When a (10-10)-oriented surface of 4H-silicon carbide (10.7 Å film, hydrogen-capped) is calculated with BLYP, the conduction band minimum below the vacuum level is 2.00 eV.